WTiS2Se2 (space group R3m) by rVV10 (remark: without LO-TO splitting) -> maximum zone-center phonon frequency (no LO-TO splitting) 382 cm⁻¹
Hf4PtZn (space group Cmmm) by BLYP -> density of states within about 0.2 eV of the Fermi energy 0.601 states/eV per atom